gaseous SiH3Cl, name: chlorosilane / ωB97M-V without VV10//ωB97X-D3(BJ) / dipole moment 1.27 D / static electronic polarizability (αxx + αyy + αzz)/3 6.28 Å³
gaseous RuI(CO)3, name: tricarbonyliodoruthenium / ωB97M-V//ωB97X-D3(BJ) (remark: not checked against measurements; unsure, as CCSD(T) disagrees) / AEA 2.64 eV
CH3CH(CH2)CH3* on Al/Ni-terminated NiAl(110), 0.94 nm² cell / rev-vdW-DF2 (remark: not checked against measurements) / mean energy of formation per adsorbate from CH4(g) and H2(g) at 1.1 per nm² 2.56 eV / mean energy of formation per adsorbate from CH4(g) and H2(g) at 2.1 per nm² 2.51 eV / mean energy of formation per adsorbate from CH4(g) and H2(g) at 3.2 per nm² 2.51 eV / mean energy of formation per adsorbate from CH4(g) and H2(g) at 4.3 per nm² 2.52 eV / mean energy of formation per adsorbate from CH4(g) and H2(g) at 5.3 per nm² 2.88 eV
wurtzite GaN, native nitrogen interstitial, charge +2, spin 1/2, about C1 symmetry, nucleus: Ga with 4 N at 1.92 to 1.95 Å, 5.38 Å from the atom with the most spin / PBEsol on HSE06 geometries (remark: the isotropic part lacks core polarization) / gallium-69 contact hyperfine constant 15.0 MHz / anisotropic part (A∥ − a_iso)/2 of the ⁶⁹Ga hyperfine interaction 1.76 MHz
quartz (O2Si) (P3_221), complex formed by substitutional carbon on the oxygen site and substitutional tin on the silicon site, charge -1, spin 1/2, about C1 symmetry, nucleus: O with 2 Si at 1.60 to 1.61 Å, 3.22 Å from the atom with the most spin / HSE06 / oxygen-17 hyperfine interaction tensor eigenvalue closest to zero -3.47 MHz / ¹⁷O HFC principal value Aii (second largest in magnitude) -3.51 MHz / principal component of A(¹⁷O) with the largest absolute value -6.56 MHz / core correction A1c to the ¹⁷O Fermi-contact hyperfine coupling 0.55 MHz
CHCHCHCCHO(a) → CCHCHCCHO(a) + H(a) on the Ir(111) facet / harmonic transition-state theory on r2SCAN+rVV10//rev-vdW-DF2 (remark: the same calculation in rev-vdW-DF2 missed its lab check on barriers) / log10 of the rate constant of the forward reaction in s⁻¹ at 200 °C 8.7 / log10 of the rate constant of the forward reaction in s⁻¹ at 300 °C 9.5 / log10 of the rate constant of the forward reaction in s⁻¹ at 400 °C 10.2 / log10 of the reverse reaction rate per site in s⁻¹ at unit coverages and 300 °C 7.4
gaseous LaCl2(OMe), name: dichloro(methoxo)lanthanum / ωB97X-D3(BJ) / centre-to-ligand La–Cl distance 2.622 Å / d(La–O) 2.133 Å / bond angle ∠(Cl–La–Cl) 121 ° / smallest chlorine–lanthanum–oxygen angle 115 ° / maximum Cl–La–O valence angle 116 °
amorphous Al2O3 surface with an OH density of 7.2 nm⁻², reaction O-H* + SiMe(NMe2)3 → O-SiMe(NMe2)2* + HNMe2 (SiMe(NMe2)3 = tris(dimethylamino)(methyl)silane), 1.11 nm² cell, gas at 10 Pa / transition-state theory on rev-vdW-DF2//r2SCAN+rVV10 (remark: this method missed its lab check on sticking probabilities; a higher saddle may lie on the way; one patch of a glass that a learned potential made; the slab has a lower form) / lg(r_net / s⁻¹) per site, competing pathways excluded, T = 150 °C -4.6 / lg(r_net / s⁻¹) per site, competing pathways excluded, T = 250 °C -4.9 / lg(r_net / s⁻¹) per site, competing pathways excluded, T = 350 °C -5.0 / lg(r_net / s⁻¹) per site, competing pathways excluded, T = 450 °C -5.0
electron-impact cracking of CHFClI gas to CFClI⁺ + H + 2e⁻ / r2SCAN-D4//ωB97X-D3(BJ) / thermochemical threshold at 0 K 11.73 eV
La_Ru in Ru(0001)/a-SiO2/Ru(0001) (O excess of 1.1 nm⁻²), 1.2 Å from the electrode's outer plane at interface 1, at a site bonded to 1 O + 9 Ru, 10.5×10¹³ per cm² / PBEsol (remark: one site in one model; the defect moves or rebonds away from this site; another form of the defect shifts it differently; only its sign was checked against measurements) / ΔΦe, positive for increasing effective work function -0.66 eV
ethylbenzene/Ru(0001) adlayer system, 1.02 nm² cell, PhEt: ethylbenzene / rev-vdW-DF2 (remark: not checked against measurements; a forced packing, past saturation) / average binding energy per adsorbate at 3.9 per nm², with negative meaning bound -0.61 eV
O2 adsorbed on β-Si3N4(0001) with 6.0 NH2 and 6.0 NH per nm², coverage 0.67 per nm², intact / rev-vdW-DF2//r2SCAN+rVV10 (remark: not checked against measurements) / E_ads (negative for stable adsorption) -0.10 eV
an In dangling bond (backed by two As and one O) with added H near the interface of HfO2 on In-terminated InAs(001), 0.2 Å into the InAs from interface 1, the upper cation-terminated (001) face of InAs against HfO2 / HSE06 (remark: one site in one model; shallow levels aren't counted; a lower structure may be missing) / lowest-energy charge state over the entire InAs bandgap 0.00 e
amorphous Na2Si2O5, reaction Si-O + H2O → Si-OH + H-O of one molecule with one Si-O bond, at one 1.57 Å bond picked for a low transition state, with the attacked Si bonded to 4 O, and the leaving O to 1 Si and 3 Na at angles of 119°, 119° and 120° to the bond, in the product / r2SCAN+rVV10 (remark: a learned potential made the glass; other bonds change too; the attacked bond doesn't fully break) / Bader effective charge of the Si being attacked 3.27 e / leaving O Bader charge -1.49 e / Bader charge of the oxygen from the molecule -1.47 e / net Bader charge on the transferring H 0.63 e
antipolar Pbca phase of HfO2 with 12.5% Te substitution on the cation sublattice, stress-free, one quasi-random Hf28Te4O64 cell / r2SCAN (remark: not checked against measurements) / ΔE relative to the polar Pca2_1 phase 10.8 meV per formula unit
surface reaction MoCl5_ads → MoCl4_ads + Cl_ads on Mo(110) with 3.6 × 10¹⁴ cm⁻² of preadsorbed C2H5, 1.12 nm² cell / r2SCAN+rVV10//rev-vdW-DF2 (remark: the same calculation in rev-vdW-DF2 missed its lab check on clean surfaces' barriers; the layer rearranges into a higher form than its reference, and a lower one may exist; it may split as it lands; only an estimate, as no saddle converged; further bonds break past the saddle) / reaction barrier measured from the adsorbed reactant 0.15 eV
a-Ga-Zn-O (cation ratio Ga:Zn = 1:5), H atom (neighbours Zn at 1.62 Å (which has 2 O), Zn at 1.75 Å (3 O); nearest O at 2.81 and 2.97 Å) at an O vacancy holding two H (charge 0; as two H on metals; the missing O was bonded to 4 Zn; nearest metals Zn at 1.7 Å, Zn at 1.8 Å, Zn at 2.8 Å, Zn at 2.9 Å and Zn at 3.7 Å) / r2SCAN (remark: such values missed their lab check, which had only other elements; a learned potential made the glass) / nuclear quadrupole coupling constant C_Q of ²H 0.087 MHz / asymmetry parameter η of the electric field gradient tensor 0.04
tetragonal (P42/nmc) ZrO2:Lu with Lu at a cation-site fraction of 6.25% and compensating V_O at an O-site fraction of 1.56%, clamped to the polar phase's (001) plane at 0% biaxial strain, in its own lowest orientation, one quasi-random Zr30Lu2O63 cell / HSE06 on r2SCAN+rVV10 geometries (remark: not checked against measurements) / calculated band gap (counting any defect levels) 5.53 eV
HfOF2 in amorphous form, reaction Hf(CH3)2* + F* + CH4(g) → Hf(CH3)3* + HF(g) at a top Hf atom (originally bonded to 6 F), 1.39 nm² cell / HSE06-D3(BJ)//r2SCAN+rVV10 (remark: not checked against measurements; one site of one small amorphous model) / ligand-uptake reaction energy 2.38 eV
gaseous SeI3, name: selenium triiodide / binary-encounter-Bethe (BEB) theory on Hartree-Fock orbitals with an ωB97M-V threshold (remark: not checked against measurements) / maximum of the total ionization cross section σ_ion(E) for electron collisions 19.5 Å² / electron energy at the ionization cross section maximum 54 eV
a-Ga-Zn-O (cation ratio Ga:Zn = 5:1), O atom (bonded to 2 Ga and 1 Zn; 3.74 Å from the defect) at interstitial H (charge -1; as a hydroxyl; nearest metals Ga at 2.3 Å, Ga at 2.4 Å, Ga at 2.4 Å, Ga at 2.9 Å and Ga at 3.0 Å) / r2SCAN (remark: such values missed their lab check; a learned potential made the glass; metals trap two of the electrons, and in HSE06 such forms are almost never as stable as charge +1) / ¹⁷O quadrupole coupling C_Q (eQV_zz/h) 5.01 MHz / asymmetry parameter η of the electric field gradient tensor 0.34
bixbyite In2O3 (Ia-3), Si on In's site next to interstitial H, charge +2, C1 symmetry, atom: the defect's Si, with 4 O as neighbours / r2SCAN / on-site force constant along the stiffest axis (all other atoms fixed) 37.0 eV/Å² / middle eigenvalue of the on-site force-constant matrix with all other atoms held fixed 34.7 eV/Å² / lowest eigenvalue of the single-atom Hessian (all other atoms frozen) 26.8 eV/Å²
monoclinic ZrO2 (P21/c), Al on Zr's site next to interstitial H, in its lowest form at each charge / DD-r2SCAN (remark: not checked against measurements) / relaxation volume in charge state 0 -1.1 Å³ / rate of change of formation energy with (001) in-plane biaxial tensile strain at charge 0 171 meV/% / dE_f/dε (uniaxial stress ∥ [100], tensile ε > 0, q = 0) -2 meV/%
native oxide of tungsten, modeled as amorphous WO3 with 4.1 OH per nm², reaction O-H* + MoF6 → O-MoF5* + HF, 1.46 nm² cell / optB88-vdW//r2SCAN+rVV10 (remark: r2SCAN+rVV10 missed its lab check on barriers; one patch of a glass that a learned potential made) / activation barrier from the adsorbed state 0.96 eV / saddle-point energy relative to the isolated reactants 0.38 eV